Within GGA-PBEsol, YPd$_6$Ga (P4/mmm) is found to have a bulk modulus K of 163 GPa.
MgIn$_2$ZnF$_6$ (Fm-3m) was studied in vdW-DF2, where its max. Γ phonon freq. (computed cell) equals 427.7 1/cm.